{"compound": "AlNbCN", "space_group": "P3m1", "method": "N12", "D(E) averaged from about 0.4 eV below to about 0.4 eV above EF [states/eV per atom]": 0.177}